| compound | space group | system | theory | remark | result |
|---|---|---|---|---|---|
| HgCd2O3 | Imm2 | holes | HSE06 + spin-orbit coupling | - | maximum power factor divided by relaxation time at 300 K 16 ×10¹⁰ W/(m K² s); maximum power factor divided by relaxation time at 600 K 44 ×10¹⁰ W/(m K² s); maximum power factor divided by relaxation time at 900 K 67 ×10¹⁰ W/(m K² s) |
| CuLa4LiO8 | Cmmm, no. 65 | hole transport | HSE06 + spin-orbit coupling | - | maximum power factor divided by relaxation time at 300 K 14 ×10¹⁰ W/(m K² s); maximum power factor divided by relaxation time at 600 K 23 ×10¹⁰ W/(m K² s); maximum power factor divided by relaxation time at 900 K 28 ×10¹⁰ W/(m K² s) |
| As2Te2Se | R-3m, no. 166 | n-type conduction | HSE06 + spin-orbit coupling | - | maximum power factor divided by relaxation time at 600 K 80 ×10¹⁰ W/(m K² s); maximum power factor divided by relaxation time at 900 K 140 ×10¹⁰ W/(m K² s) |
| Bi2Ge2S5 | P-3m1 | electrons | r2SCAN + spin-orbit coupling | The undoped crystal's own electrons and holes change the coefficient by 10 μV/K or more up to 10¹⁹ per cm³ at 600 K and up to 10²⁰ at 900 K, and the second set's often at heavier doping and lower temperature too. Those values, of which some even have their sign reversed, hang on the gap, and on giving electrons and holes the same relaxation time. r2SCAN usually makes a gap too narrow. HSE06 gives these bands a gap of 0.62 eV | maximum power factor divided by relaxation time at 300 K 3.5 ×10¹⁰ W/(m K² s); maximum power factor divided by relaxation time at 600 K 15 ×10¹⁰ W/(m K² s); maximum power factor divided by relaxation time at 900 K 25 ×10¹⁰ W/(m K² s) |
| PdGeSeS2 | C2/m, no. 12 | hole transport | r2SCAN + spin-orbit coupling | The undoped crystal's own electrons and holes change the coefficient by 10 μV/K or more up to 10¹⁸ per cm³ at 900 K, and the second set's often at heavier doping and lower temperature too. Those values hang on the gap, and on giving electrons and holes the same relaxation time. r2SCAN usually makes a gap too narrow | maximum power factor divided by relaxation time at 300 K 6.6 ×10¹⁰ W/(m K² s); maximum power factor divided by relaxation time at 600 K 18 ×10¹⁰ W/(m K² s); maximum power factor divided by relaxation time at 900 K 29 ×10¹⁰ W/(m K² s) |
| BiSb3Te3S3 | Cm, no. 8 | hole transport | r2SCAN + spin-orbit coupling | The undoped crystal's own electrons and holes change the coefficient by 10 μV/K or more up to 10¹⁸ per cm³ at 300 K, up to 10¹⁹ at 600 K and up to 10¹⁹ at 900 K, and the second set's often at heavier doping and lower temperature too. Those values hang on the gap, and on giving electrons and holes the same relaxation time. r2SCAN usually makes a gap too narrow. HSE06 gives these bands a gap of 0.27 eV | maximum power factor divided by relaxation time at 300 K 12 ×10¹⁰ W/(m K² s); maximum power factor divided by relaxation time at 600 K 27 ×10¹⁰ W/(m K² s); maximum power factor divided by relaxation time at 900 K 40 ×10¹⁰ W/(m K² s) |
| caesium hypophosphite | Pnma, no. 62 | hole transport | r2SCAN + spin-orbit coupling | The holes are so heavy that they may hop rather than move in bands, which the calculation assumes | maximum power factor divided by relaxation time at 600 K 13 ×10¹⁰ W/(m K² s); maximum power factor divided by relaxation time at 900 K 12 ×10¹⁰ W/(m K² s) |
| Sb4O5Cl2 | P2_1/c, no. 14 | n-type conduction | HSE06 + spin-orbit coupling | - | maximum power factor divided by relaxation time at 600 K 17 ×10¹⁰ W/(m K² s) |